DFT results

We ran r2SCAN+SOC on the (11$\bar{2}$0) surface of HgSbAs (#156) (4.0 Å thick film) and found that its electron affinity χ is 4.41 eV.

We ran DFT-PBEsol on the (0 0 1) surface of Ra$_2$ZrO$_4$ (#139) (13.8 Å thick film) and found that its electron affinity χ is 0.87 eV.